We ran r²SCAN on the (010) Zr3TiVN5 surface (#44) (8.9 Å thick) (remark: not the ground state) and found that its net magnetic moment is 0.25 μB/atom.